{"formula": "Hf2Ni–GaN (000-1) interface", "xc": "r²SCAN", "energy per unit interface area [J m-2]": -1.61}